α-quartz SiO2 in P3221, C on O's site next to Zr on Si's site, charge +1, spin 1/2, about C1 symmetry by DD-PBE0 on HSE06 geometries (remark: a lower, rearranged state exists) → net spin on all the C atoms 0.66 electrons, net spin on all the O atoms 0.23 electrons, net spin on all the Si atoms 0.05 electrons, net spin on all the Zr atoms 0.06 electrons